Calculated properties

According to r2SCAN on HSE06 geometries, a manganese substitutional (Mn_Ge) in diamond-cubic Ge (at the measured lattice, charge -2, spin 5/2, about Td symmetry, nucleus: Ge with 4 Ge at 2.43 to 2.46 Å, 3.99 Å from the atom with the most spin, mean of 12 alike) (remark: the isotropic part lacks core polarization) has an isotropic ⁷³Ge hyperfine coupling a of -3.56 MHz and an axial ⁷³Ge hyperfine coupling b (A∥ = a + 2b) of -0.14 MHz.
According to HSE06 on r2SCAN+rVV10 geometries, HfO₂:La (Pca2₁, 6.25% cation-site substitution, 1.56% of O sites vacant for charge balance) (Hf₃₀La₂O₆₃ SQS (one configuration), (111) film strained biaxially by +1%, collective polarization reversal, o-t-o path) (remark: not checked against measurements) has a switching barrier of 74.6 meV per formula unit.
According to vdW-DF2, pyridine adsorbed on bare Ag(111) (coverage 0.87 per nm², intact) has a shortest bond from adsorbate N to surface Ag of 2.55 Å.
At the r2SCAN-D4/SMD//B3LYP-D4 level, Si–H bond cleavage in the silicon cluster model Si(SiH₃)₃-H by OH⁻ in aqueous solution (2 added explicit waters, c(etchant) = 1 mol/L, associative path instead of the lowest path located) (remark: this method missed its lab check) shows a Gibbs energy barrier at 25 °C (largest rise from the reactants or any minimum reached first) of 61.0 kJ/mol.
According to r2SCAN, an O atom (bonded to 2 In and 1 Ga; 3.29 Å from the defect) at an O vacancy (charge 0; the missing O was bonded to 3 In; nearest metals In at 1.5 Å, In at 2.3 Å, In at 2.8 Å, In at 3.8 Å and In at 3.9 Å) in a-InGaZnO (In:Ga:Zn = 4:1:1) (remark: not checked against measurements; a learned potential made the glass; includes a lasting rearrangement of the glass; with the core hole its sign may differ) has an initial-state O 1s binding-energy shift (relative to its element's mean in the defect-free film) of 0.58 eV and an initial-state O 1s binding-energy shift (relative to the same atom without the defect) of 0.23 eV.
At the LAK on r2SCAN geometries level, an O atom (bonded to 1 Ga and 2 Zn; 3.42 Å from the defect) at interstitial H (charge -1; as H on metal; nearest metals Zn at 1.6 Å, Zn at 1.7 Å, Ga at 3.2 Å, Ga at 3.2 Å and Ga at 3.5 Å) in gallium zinc oxide (amorphous, 1 Ga per 1 Zn) (remark: such values missed their lab check; a learned potential made the glass; usually not the lowest form at this charge; includes a lasting rearrangement of the glass) shows a quadrupole coupling C_Q of ¹⁷O of 5.49 MHz.
At the r2SCAN+rVV10 level, 2H-MoS₂ (P63/mmc) with a substitutional F_S density of 7.7×10²⁰ cm⁻³ (2.08% of the S sublattice) (bulk layered crystal, periodic array of neutral dopants, at the undoped r2SCAN+rVV10 lattice, site symmetry m) (remark: not checked against measurements; another form is close in energy, and other methods may prefer it) shows a mean nearest-neighbor distance of F of 2.310 Å, a shortest nearest-neighbor distance of F of 2.154 Å, a longest nearest-neighbor distance of F of 2.623 Å, a displacement of F from the lattice site of 0.34 Å, a magnetic moment per dopant of 1 μB and a mean nearest-neighbor distance of the replaced atom in the undoped host of 2.405 Å.
According to HSE06, Nb on Ga's site in beta-Ga2O3 (C2/m) (on the Ga site with 6 O neighbours at a mean 2.00 Å, net spin 0 μB at charge +2 and 1 μB at charge +1) (remark: the host also self-traps holes; such energies were too low in their lab check) has a vertical emission energy if radiative (hole capture at charge +1) of 2.00 eV and a vertical photoionization energy (hole release from charge +2) of 4.15 eV.
At the r2SCAN + a Boltzmann size-effect model level, the niobium boride Nb₃B₄ (Immm) (J ⟂ [11̄0] within the (110) surface plane, single crystal, Fuchs-Sondheimer-type diffuse surfaces with p = 0) (remark: not checked against measurements; its bulk resistivity comes from a calculation that missed its lab check) shows a thin-film resistivity at 295 K (5 nm thick) of 21.9 μΩ cm, a thin-film resistivity at 295 K (10 nm thick) of 16.9 μΩ cm and a thin-film resistivity at 295 K (20 nm thick) of 14.1 μΩ cm.
According to r2SCAN, Pt on Ti's site in rutile TiO2 (P42/mnm) (charge -2) (remark: the ground state's spin is unsure) has a Bader charge of O (mean over 4 atoms 2.0 Å from the defect's centre) of -1.06 e, a Bader charge of O (mean over 2 atoms 2.1 Å from the defect's centre) of -1.06 e, a Bader charge of Ti (mean over 2 atoms 3.0 Å from the defect's centre) of 2.32 e, a Bader charge of O (mean over 4 atoms 3.5 Å from the defect's centre) of -1.18 e and a Bader charge of Ti (mean over 4 atoms 3.6 Å from the defect's centre) of 2.27 e.
According to HSE06, an iridium dopant on a gallium site (Ir_Ga) in wurtzite GaN (P6₃mc) (charge -1, spin 3/2, about C3v symmetry, nucleus: N with 3 Ga at 1.90 to 1.91 Å and 1 Ir at 2.14 Å, 2.14 Å from the atom with the most spin, mean of 3 alike) has a principal ¹⁴N hyperfine value (smallest in size) of 6.23 MHz, a principal ¹⁴N hyperfine value (middle in size) of 6.37 MHz, a principal ¹⁴N hyperfine value (largest in size) of 10.2 MHz and a core-polarization part of the isotropic ¹⁴N hyperfine coupling of -2.28 MHz.
At the transition-state theory with Eckart tunneling on PW6B95-D3(BJ)//ωB97X-D3(BJ) (ωB97X-V for some structures) level, the gas-phase abstraction Ni(dmap)2 + OH → Ni(CH3N(CH2)CH2CH(CH3)O)(dmap) + H2O (dmap: 1-dimethylamino-2-propoxide) (remark: not checked against measurements; overstated, as the saddle lies below the reactants) shows a log10 of the rate constant in cm³ molecule⁻¹ s⁻¹ (100 °C, high-pressure limit) of -9.3, a log10 of the rate constant in cm³ molecule⁻¹ s⁻¹ (200 °C, high-pressure limit) of -9.2, a log10 of the rate constant in cm³ molecule⁻¹ s⁻¹ (300 °C, high-pressure limit) of -9.2 and a log10 of the rate constant in cm³ molecule⁻¹ s⁻¹ (400 °C, high-pressure limit) of -9.3.
At the CCSD(T)//ωB97X-D3(BJ) level, the process CoI(CO)₃(g) + e⁻ → Co(CO)₃(g) + I⁺(g) + 2e⁻ (remark: not checked against measurements; some of this molecule's thresholds have a large triples correction; includes a large, rough spin-orbit shift; a ground state's spin is unsure; spin-contaminated) shows a thermochemical threshold energy at 0 K of 12.63 eV.
According to HSE06, an iron dopant on a silicon site (Fe_Si) in β-Si₃N₄ (most stable geometry for each charge state) (remark: the supercell may bias an open shell's anisotropy; not checked against measurements) has a lowest principal value of the elastic dipole (positive if it expands the crystal) (charge -1, Fermi level at the valence band top) of 9.4 eV, a middle principal value of the elastic dipole (positive if it expands the crystal) (charge -1, Fermi level at the valence band top) of 13.4 eV and a highest principal value of the elastic dipole (positive if it expands the crystal) (charge -1, Fermi level at the valence band top) of 14.9 eV.
At the HSE06 level, an yttrium–fluorine defect pair (Y_Zr–F_O) in monoclinic ZrO₂ (P2₁/c) (charge +1, spin 1/2, on the O site with 3 Zr at a mean 2.09 Å, about C1 symmetry, nucleus: O with 3 Zr at 2.07 to 2.18 Å, 2.59 Å from the atom with the most spin) shows an isotropic ¹⁷O hyperfine coupling a of -19.0 MHz, an axial ¹⁷O hyperfine coupling b (A∥ = a + 2b) of -19.3 MHz, a quadrupole coupling eQVzz/h of ¹⁷O of -1.83 MHz, a field-gradient asymmetry η of 0.57, a net spin on the atom (in its Voronoi cell) of 0.115 electrons and a net s spin on the atom (in its PAW sphere) of 0.003 electrons.
At the rev-vdW-DF2 level, the reaction Hf(NH2)CpCl2* → HfCpCl2* + NH2* on Hf/N-terminated HfN(100) shows a Hf-N distance in the transition state (breaking bond) of 3.06 Å, a magnitude of the transition state's imaginary frequency (rigid slab) of 193 cm-1, a net Bader charge on the adsorbate in the transition state of -1.06 e and a zero-point correction to the forward barrier of -0.04 eV.
According to HSE06-D3(BJ)//r2SCAN+rVV10, the etch step *OH + *OH → *O + H2O(g) (H2O forming from OH and a neighbouring OH; once the site has reacted with 2 HBr) on bare wurtzite ZnO(10-10) (1.34 nm² cell) has a calculated gap of the thin slab with its surface states (at the transition state) of 2.50 eV, a calculated gap of the thin slab with its surface states (after the step, with any gaseous product gone) of 2.54 eV, a highest occupied level of the slab (after the step, with any gaseous product gone, relative to vacuum) of -7.01 eV and a lowest unoccupied level of the slab (after the step, with any gaseous product gone, relative to vacuum) of -4.47 eV.
At the harmonic transition-state theory on r2SCAN+rVV10//rev-vdW-DF2 level, the reaction Al(C2H5)* + H* → Al* + C2H6* on Al-terminated D023-ZrAl3(110) (remark: the same calculation in rev-vdW-DF2 missed its lab check on barriers) shows a log10 of the forward rate constant in s⁻¹ (200 °C, per site at unit coverages) of -7.2, a log10 of the forward rate constant in s⁻¹ (300 °C, per site at unit coverages) of -3.6, a log10 of the forward rate constant in s⁻¹ (400 °C, per site at unit coverages) of -1.1 and a log10 of the backward rate constant in s⁻¹ (300 °C, per site at unit coverages) of -4.0.
At the HSE06 on r2SCAN geometries level, an O atom (bonded to 1 Ga and 3 Zn; 3.83 Å from the defect) at an O vacancy holding one H (charge -1; as H on metal; the missing O was bonded to 2 In, 1 Ga and 1 Zn; nearest metals In at 1.8 Å, Zn at 1.9 Å, Ga at 2.3 Å, In at 2.6 Å and Zn at 3.0 Å) in InGaZnO₄ with an amorphous structure (remark: such values missed their lab check; a learned potential made the glass; it may ionize in a larger cell; metals trap two of the electrons, and in HSE06 such forms are almost never as stable as charge +1) shows a quadrupole coupling C_Q of ¹⁷O of 5.13 MHz.
At the r2SCAN level, a rhenium–nitrogen defect pair (Re_Mo–N_S) in molybdenite (MoS₂) (P6₃/mmc) (2H polytype, at the measured lattice, charge 0, Cs symmetry, local vibrational mode: the 2nd highest of 4) shows a share of the mode's kinetic energy (on the defect's N) of 0.92, a share of the mode's kinetic energy (on a Mo 2.03 Å from the defect's N, the higher in share of 2 such) of 0.03, a share of the mode's kinetic energy (on a Mo 2.03 Å from the defect's N, the lower in share of 2 such) of 0.02 and an angle of the motion from the c axis (for the defect's N) of 74 degrees.
According to PBEsol, a nitrogen dopant on a sulfur site (N_S) in 2H-WS₂ (P6₃/mmc) (2H polytype, at the measured lattice, charge -1, C3v symmetry, local vibrational mode: the 3rd highest of 3, mostly of atoms other than the defect's N, in a phonon gap) (remark: its lab check passed, but had no case like this) has a harmonic wavenumber of 199 cm-1.
At the r2SCAN level, a vanadium dopant on a lanthanum site in hexagonal La₂O₃ (P3̄m1) (spin magnetic moments of 2 and 3 μB in charge states 0 and -1, respectively) (remark: one vibration describes it poorly; the host also self-traps holes; such barriers missed their lab check, and real ones can be far lower) shows a classical capture barrier from the configuration-coordinate curves (hole capture at charge -1) of 1.19 eV.
At the r2SCAN+rVV10 level, the reaction O-H* + InMe3 → O-InMe2* + CH4 (first ligand exchange) on 4H-SiC(0001), with one OH on each top Si atom (0.98 nm² cell) (remark: this method missed its lab check on barriers; on the hexagonally stacked one of this polytype's two terraces) shows an activation barrier (from the adsorbed state) of 0.54 eV, a transition-state energy (relative to the separated reactants) of -0.17 eV, a reverse barrier (from the adsorbed products) of 1.76 eV and an overall barrier (largest rise from any state to a later one, desorption included) of 0.54 eV.
At the RPBE level, Ag at the coincidence-site interface formed by joining Mo(110) to Ru(0001) (solute coverage 1 atom per 1.05 nm², 15:16 coincidence cell, 24.7° rotation, Ru strained 3% and 0.9%) (remark: the same calculation in r2SCAN missed its lab check; an idealized interface, with no sites tried inside the Ru) shows a Rice-Wang change in the work of separation per solute atom (negative if embrittling) (solute on the Ru fracture surface) of -1.36 eV.
At the HSE06 level, a sulfur–fluorine defect pair (S_O–F_O) in monoclinic HfO₂ (charge 0, spin 1/2, on the O site with 3 Hf at a mean 2.08 Å and the O site with 3 Hf at a mean 2.08 Å, about C1 symmetry, nucleus: Hf with 7 O at 2.05 to 2.27 Å, 3.49 Å from the atom with the most spin) (remark: hardly checked against measurements for such a metal; this charge is never the stable one; the orbital term is left out, and may be large; the isotropic part lacks core polarization) shows an isotropic ¹⁷⁷Hf hyperfine coupling a of 9.96 MHz and an axial ¹⁷⁷Hf hyperfine coupling b (A∥ = a + 2b) of -0.38 MHz.
At the r2SCAN+rVV10//rev-vdW-DF2 level, the reaction Si2H6* → 2 SiH3* on Si-terminated tetragonal MoSi2(112) precovered with 4.0 N(CH3)2 per nm² (supercell area of 1.24 nm²) (remark: the same calculation in rev-vdW-DF2 missed its lab check on clean surfaces' barriers; the barrier may be too high, as the path starts above the reactants' lowest state) shows an activation barrier from the adsorbed reactant of 1.31 eV, an energy of the transition state relative to the gas-phase reactant of 0.95 eV and an energy of the transition state less that on the clean surface, both relative to the gas of 0.81 eV.
At the LAK ΔSCF on r2SCAN geometries level, an O atom (of a hydroxyl; neighbours Ga at 1.95 Å (which has 5 O), Ga at 2.18 Å (5 O); H at 0.965 Å; 0.97 Å from the defect) at interstitial H (charge -1; as a hydroxyl; nearest metals Ga at 2.6 Å, Ga at 2.7 Å, Ga at 2.8 Å, Ga at 2.9 Å and Ga at 3.0 Å) in indium gallium oxide (amorphous, 1 In per 5 Ga) (remark: a learned potential made the glass; metals trap two of the electrons, and in HSE06 such forms are almost never as stable as charge +1; includes a lasting rearrangement of the glass; without the cell's charged background, about 0.2 eV higher per unit of positive charge) shows a core-level O 1s binding-energy shift (relative to its element's mean in the defect-free film) of 0.44 eV.
At the HSE06 (relaxed in HSE06) level, a-In-Ga-O (In:Ga = 1:1) containing an O_i defect (where the defect of charge 0 is a peroxide species, first O coordinated to Ga at 1.91 Å and In at 2.38 Å, second to In at 2.12 and 2.13 Å, E_F at the bottom of the conduction band, with respect to 1/2 O₂) (remark: a learned potential made the glass; not checked against measurements, and a related check on crystals missed; one site in one model) shows a formation energy (charge 0) of 1.01 eV, a formation energy (charge -1) of 0.66 eV and a formation energy (charge -2) of -0.45 eV.
According to LDA, perovskite (CaTiO₃)_8 containing 2 Ca-site Bi and 2 Ti-site Sc (SQS, no configurational averaging, zero stress, space group: P1, pseudocubic axes: a ≤ b ≤ c) (remark: not checked against measurements; the perovskite cell's tilts and polarity may come from its cation order; includes local shifts around the defects) has a mean polar displacement of Ti along a of 0.036 Å, a mean polar displacement of Ti along b of 0.010 Å and a mean polar displacement of Ti along c of 0.016 Å.
According to r2SCAN+rVV10//rev-vdW-DF2, the reaction Ir(MeCp)(chd)* + O* → Ir(cyclo[C(CH2)CHCHCHCH])(chd)* + OH* on Ir(211) precovered with 7.7 O per nm² (1.82 nm² cell, chd: 1,3-cyclohexadiene) (remark: the same calculation in rev-vdW-DF2 missed its lab check on clean surfaces' barriers; the barrier may be too low, as DFT didn't follow the whole path; it binds differently on the clean surface; the clean surface's cell may differ in width) has an energy of the transition state less that on the clean surface, both relative to the gas of 2.34 eV.
At the LAK on r2SCAN geometries level, an O atom (bonded to 2 Ga and 2 Zn; 3.08 Å from the defect) at an O vacancy (charge 0; the missing O was bonded to 3 Ga; nearest metals Ga at 1.2 Å, Ga at 1.7 Å, Ga at 2.6 Å, Ga at 3.1 Å and Ga at 3.1 Å) in gallium zinc oxide (amorphous, 5 Ga per 1 Zn) (remark: such values missed their lab check; a learned potential made the glass; includes a lasting rearrangement of the glass) shows a quadrupole coupling C_Q of ¹⁷O of 2.98 MHz.
At the r2SCAN+rVV10 level, HfO₂:Sc (Pca2₁, 6.25% cation-site substitution, 1.56% of O sites vacant for charge balance) (Hf₃₀Sc₂O₆₃ SQS (one configuration), (111) film strained biaxially by +1%, collective polarization reversal, o-t-o path) (remark: not checked against measurements; the tetragonal structure is distorted) shows a switching barrier of 62.8 meV per formula unit, an energy of the reversed state relative to the start, with the dopants left in place of 6.9 meV per formula unit, a spontaneous polarization (half the charge switched along c) of 48.2 μC/cm² and a spontaneous polarization (normal to the film) of 27.7 μC/cm².